{"formula": "Sr2TiNbO6", "sg": "No. 87", "case": "-1% uniaxial deformation along [100]", "xc": "PW91", "electronic density of states near the Fermi level (within about 0.2 eV) [states/eV per atom]": 0.214}